DFT results

vdW-DF3-opt1 run on SSb2W(010) slab in C2/m, #12, t_film = 7.9 Å finished: density of states within about 0.2 eV of the Fermi level = 0.529 states/eV per atom
PBEsol run on Al4Fe5Si in P4/mmm, #123 finished: density of states within about 0.2 eV of the Fermi level = 1.014 states/eV per atom, spin polarisation near the Fermi level = -56.25 %, largest spin moment on one atom = 0.765 μB